Calculated properties

According to PBEsol, substitutional Sb on the Hf site in HfTi₂VO₈ [P2, monoclinic] (sublattice concentration 1/4) has a net spin magnetic moment per cell of 5 Bohr magnetons and a maximum local spin moment of 0.850 Bohr magnetons.

According to r2SCAN+D3(BJ), substitutional Cu on the Cd site in ordered Mg₀.₈Cd₀.₂O [I4/m, tetragonal] (sublattice concentration 1/4) has a net spin magnetic moment per cell of 1 Bohr magnetons and a maximum local spin moment of 0.657 Bohr magnetons.

At the PBEsol level, substitutional Ti on the Nb site in Li₂TaNbO₆ [R3, rhombohedral] (sublattice concentration 1/4) shows a net spin magnetic moment per cell of 0.999 Bohr magnetons and a maximum local spin moment of 0.101 Bohr magnetons.

At the MS2 level, substitutional S on the P site in a sheet of BP (sublattice concentration 1/16) (remark: doubtful) shows a net spin magnetic moment per cell of 1 Bohr magnetons.

According to LDA, a neutral Se-on-Mn antisite defect in ordered MnS₀.₅Se₀.₅ [R3̄m, rhombohedral] (28-atom supercell) (remark: doubtful: the moment doesn't fit the electron count, so bands are partly filled on this k-mesh) has a net spin magnetic moment per cell of 1.297 Bohr magnetons and a maximum local spin moment of 4.295 Bohr magnetons.

According to PBE, a neutral Ga self-interstitial in ordered In₀.₂₅Ga₀.₇₅N [P6₃mc, hexagonal] (48-atom supercell) (remark: doubtful) has a net spin magnetic moment per cell of 0.000 Bohr magnetons and a maximum local spin moment of 0.000 Bohr magnetons.

At the r2SCAN+D4 level, substitutional Sb on the S site (site 1 of 5) in Zn₆S₅Se [Cm, monoclinic] (sublattice concentration 1/10) (remark: doubtful: the moment doesn't fit the electron count, so bands are partly filled on this k-mesh) shows a net spin magnetic moment per cell of 0.778 Bohr magnetons and a maximum local spin moment of 0.153 Bohr magnetons.

At the mBJ level, substitutional Se on the F site in cubic SrF₂ [Fm3̄m, cubic] (sublattice concentration 1/16) shows a net spin magnetic moment per cell of 1 Bohr magnetons and a maximum local spin moment of 0.691 Bohr magnetons.

At the PBE level, Sn substituting for Ga in a sheet of GaS (1 in 18) (remark: doubtful: the moment doesn't fit the electron count, so bands are partly filled on this k-mesh) shows a net spin magnetic moment per cell of 0.500 Bohr magnetons and a maximum local spin moment of 0.064 Bohr magnetons.

At the r2SCAN level, substitutional Si on the As site in Ag₃AsS₃ [R3c, rhombohedral] (dopant: Si, 25%) shows a net spin magnetic moment per cell of 0.999 Bohr magnetons and a maximum local spin moment of 0.239 Bohr magnetons.

At the PBEsol level, substitutional Bi on the Si site in 3C-SiC (sublattice concentration 1/16) (remark: doubtful) shows a net spin magnetic moment per cell of 0.402 Bohr magnetons and a maximum local spin moment of 0.009 Bohr magnetons.

At the PBE+D3(BJ) level, substitutional N on the O site (site 1 of 3) in CrO₃ [Ama2, orthorhombic] (dopant: N, 16.7%) shows a net spin magnetic moment per cell of 1 Bohr magnetons.

At the PBE level, a neutral Nb-on-Li antisite in NaLiNb2O6 [R3] (40-atom cell) shows a net spin magnetic moment per cell of 2.001 Bohr magnetons.

According to PBE, a neutral Y vacancy in M'-YTaO4 [P2/c] (24-atom cell) has a net spin magnetic moment per cell of 3.001 Bohr magnetons and a maximum local spin moment of 0.427 Bohr magnetons.

According to RPBE, substitutional N on the O site (next to 2 Ta) in TaNbO₅ [Pmn2₁, orthorhombic] (dopant: N, 10%) has a net spin magnetic moment per cell of 1 Bohr magnetons and a maximum local spin moment of 0.899 Bohr magnetons.

At the r2SCAN+rVV10 level, substitutional Al on the Te site (3-fold site) in Te₆O₁₁Br₂ [Cmcm, orthorhombic] (sublattice concentration 1/12) shows a net spin magnetic moment per cell of 0.998 Bohr magnetons and a maximum local spin moment of 0.109 Bohr magnetons.